DFT results

1. trigonal Pb2CdCl6 (lead cadmium chloride) in P3m1: PBE0@PBE calculated direct gap Eg,dir 4.520 eV
2. hexagonal TaWP2Cl2 in P-6m2: PBE+D3(BJ) volume per atom 17.3 A^3/atom
3. tetragonal Pb4SnTe5 (lead tin telluride) in I4/mmm: DFT-PBE elastic stiffness coefficient c13 4.57 GPa, elastic stiffness coefficient c33 107.1 GPa, elastic stiffness coefficient c44 15.20 GPa, Voigt-Reuss-Hill Poisson ratio ν_VRH 0.231, longitudinal acoustic velocity (polycrystalline average) 3.110 km/s, transverse elastic wave velocity in the polycrystal 1.840 km/s
4. hexagonal ErMn6Si3P in P-6m2: DFT-PBE E_f -0.51 eV atom⁻¹
5. cubic CaMgGe (calcium magnesium germanide) in F-43m: DFT-PBEsol (remark: doubtful) direction-averaged hole mass mh (harmonic mean) 1.062 m0
6. orthorhombic BaSnZr2O6 (barium tin zirconium oxide) in Pmm2, -1.2% biaxial strain parallel to (010): DFT-PBE largest Sn–ligand distance in the first coordination shell 2.400 Å, lattice strain Δd/d0 of the (010) planes 0.865 %
7. In5AlN6 in P3m1, +0.75% biaxial strain in the (0001) plane: PET-MAD-S 1.6 (machine-learned potential) volume per atom 14.8 A^3/atom
8. hexagonal ordered Ge0.75Si0.25 in P6_3mc, strained +4.5% in shear between [0001] and [1-100]: PET-MAD-S 1.6 (machine-learned potential) (remark: without LO-TO splitting) highest phonon wavenumber at q = 0 (without LO–TO splitting) 395 1/cm
9. cubic intermetallic MnFe in Pm-3m: DFT (LDA) E_f 0.09 eV atom⁻¹
10. IrCr2O6 in P42/mnm: DFT-r2SCAN maximum spin magnetic moment on a single atom 2.540 μB
11. tetragonal KMgSb (potassium magnesium antimonide) in P4/nmm, -1% biaxial strain parallel to (001): DFT (LDA) strain energy Es 1.122 meV per atom, mean biaxial stress (tension positive) -0.607 GPa
12. orthorhombic intermetallic FePt2Cu in Pmmm, uniaxial strain ε = +2% along [010]: EAM (force field) volume per atom 12.9 A^3/atom
13. hexagonal ScIn3C3 (scandium indium carbide) in P-6m2: PET-OMat-S (machine-learned potential) frequency of the lowest Γ-point optical mode (negative values denote imaginary frequencies) 45.41 1/cm
14. trigonal ordered W0.5Mo0.5S1.75Se0.25 in P3m1, at p = 0.5 GPa: HSE06@PBE calculated direct gap Eg,dir 1.690 eV
15. orthorhombic AuSbSSe in Amm2, at p = 1 GPa: DFT (LDA) calculated E_gap 0.00 eV
16. 3C-SiC: DFT-PBE unit cell dimension a 4.378 Å, D_calc 3.174 g cm⁻³, average nearest-neighbor distance ⟨dNN⟩ 1.896 Å, d_min(C–first shell) 1.896 Å, largest C–ligand distance in the first coordination shell 1.896 Å; vs observed: a = 4.358 Å (β), density 3.22 g/cm³ (β, X-ray density)
17. wurtzite GaBi: revPBE incompressibility 34 GPa
18. monoclinic ordered Ba0.5Sr0.5TiO3 in Pm, +2.4% biaxial strain parallel to (001): rigid-ion Morse (force field) (remark: doubtful) volume per atom 12.7 A^3/atom
19. monoclinic ordered AlAs0.875Sb0.125 in Pm, uniaxial strain ε = +1.2% along [010]: DFT-r2SCAN largest Sb–ligand distance in the first coordination shell 2.639 Å, average transverse strain -0.283 %
20. rhombohedral intermetallic W4CoCu in R-3m: DFT-PBEsol mean density of states in a window of roughly ±0.2 eV centred on EF 1.074 states/eV per atom, spin polarization near EF -5.37 %, maximum spin magnetic moment on a single atom 0.662 μB
21. Ba2ZrPbO6 in P4/mmm: DFT-PBEsol (remark: without LO-TO splitting) highest phonon wavenumber at q = 0 (without LO–TO splitting) 693 1/cm
22. InS (indium sulfide), two-dimensional (2D) nanosheet, biaxial strain ε∥ = +2.4%: PBE+D3 electron affinity (EA) 4.69 eV
23. CrPCl, two-dimensional (2D) nanosheet, uniaxial ΔL/L0 = +3% along the in-plane direction orthogonal to a shortest lattice vector: DFT-PBE maximum spin magnetic moment on a single atom 2.342 μB, strain energy Es 4.566 meV per atom, 2D uniaxial stress σ (positive in tension) 1.471 N/m
24. orthorhombic ordered Ge0.5Si0.5O2 in Cmmm, ε_biax = +3% in the (001) plane, all other strains zero: WC strain energy Es 23.24 meV per atom, mean biaxial stress (tension positive) 13.30 GPa
25. antifluorite Li2Te in Fm-3m: r²SCAN+D3(BJ) direction-averaged hole mass mh (harmonic mean) 0.488 m0, VRH shear modulus G 20.46 GPa, VRH Young's modulus 49.49 GPa, elastic stiffness coefficient c11 50.62 GPa, elastic stiffness coefficient c12 17.30 GPa
26. rhombohedral WTaCSi in R3m: DFT-PBEsol volume per atom 13.3 A^3/atom
27. In2AuSb3 in Imm2: PET-OMat-S (machine-learned potential) volume per atom 34.3 A^3/atom
28. trigonal GaAl2Cl9 (gallium aluminum chloride) in P-3m1: PET-MAD-S 1.6 (machine-learned potential) (remark: without LO-TO splitting) highest phonon wavenumber at q = 0 (without LO–TO splitting) 401 1/cm
29. hexagonal ordered Ga1.5Al0.5BP3 in P-6m2: r²SCAN+D3(BJ) (remark: doubtful: it includes the strain energy of another functional's geometry) E_f 0.29 eV atom⁻¹
30. rhombohedral GaAlO3 (gallium aluminum oxide) in R32, ordered R32 structure with 75% unlike-atom pairs: DFT (LDA) (remark: doubtful: it includes the strain energy of another functional's geometry) relative energy vs. R-3 ordering 8.983 meV per atom
31. monoclinic ordered Al0.5In0.5N in Cm, keeping the InGaN2 lattice: DFT-PBE average nearest-neighbor distance ⟨dNN⟩ 2.005 Å, average of the 4 shortest interatomic distances from the Al site 1.981 Å
32. orthorhombic intermetallic CaGa in Cmcm: rSCAN (remark: doubtful) Fermi-surface average of vF 5.635 10⁵ m/s